Formula & Space group & Case & Method & Result \\
\hline
V9MoW & Cm & under 4.5 GPa pressure & SG4 & DOS near EF (about ±0.4 eV) 1.331 states/eV per atom \\
Zr4NiGa & P4/mcc & at 9 GPa & r2SCAN meta-GGA & DOS near EF (about ±0.4 eV) 1.067 states/eV per atom \\
Ga3In2SbN3As3 & P31m & - & LAK & DOS near EF (about ±0.4 eV) 0.248 states/eV per atom \\
InSnCu2 & P-3m1 & ordering with P-3m1 symmetry, 25% of pairs unlike & HSE06 hybrid DFT & DOS near EF (about ±0.4 eV) 0.302 states/eV per atom \\
WN & P6_3mc & initially P63mc & DFT (PBEsol) & DOS near EF (about ±0.4 eV) 0.393 states/eV per atom \\
Mo2W2PdPt7 & Pmm2 & (001)-plane biaxial strain: +0.75% & r2SCAN meta-GGA & DOS near EF (about ±0.4 eV) 0.546 states/eV per atom; strain energy per atom 3.010 meV atom⁻¹; average of the two in-plane principal stresses (tension taken as positive) 4.260 GPa \\
Zr3Mo13 & Amm2 & - & DFT (PBEsol) & DOS near EF (about ±0.4 eV) 0.660 states/eV per atom \\
La2CoGa8 & P4/mmm & ε_[100] = -2%, uniaxial & DFT (PBEsol) & DOS near EF (about ±0.4 eV) 0.403 states/eV per atom; strain energy per atom 3.646 meV atom⁻¹; longitudinal stress in uniaxial tension (+) or compression (−) -3.014 GPa \\
Fe2Si & P-3m1 & non-spin-polarized & PBEsol+SOC & DOS near EF (about ±0.4 eV) 1.547 states/eV per atom; E − EFM (reference started ferromagnetic) 195.7 meV per Fe atom \\
Ba3ScBi2O9 & P-3m1 & - & DFT (PBEsol) & DOS near EF (about ±0.4 eV) 0.105 states/eV per atom \\
MnCdNi2 & I4/mmm & - & HSE12s & DOS near EF (about ±0.4 eV) 0.226 states/eV per atom; maximum spin magnetic moment on a single atom 4.445 μ_B \\
ErTi3N4 & P6_3/mmc & - & r2SCAN meta-GGA & DOS near EF (about ±0.4 eV) 0.536 states/eV per atom; spin polarization near the Fermi level -32.53 %; maximum spin magnetic moment on a single atom 2.854 μ_B \\
Ga3B5N5P3 & P3m1 & same cell size and shape as Al3B5N5P3 & DFT-LDA & DOS near EF (about ±0.4 eV) 0.276 states/eV per atom \\
Cu4IrNiAl6 & P4mm & - & DFT (PBEsol) & DOS near EF (about ±0.4 eV) 0.259 states/eV per atom \\
La3Rh4Ge4 & Immm & - & BEEF-vdW & DOS near EF (about ±0.4 eV) 0.597 states/eV per atom \\
V8Ga4BC3 & R3m & (0001)-plane biaxial strain: +1.6% & DFT (PBEsol) & DOS near EF (about ±0.4 eV) 0.553 states/eV per atom; strain energy per atom 5.925 meV atom⁻¹; average of the two in-plane principal stresses (tension taken as positive) 5.160 GPa \\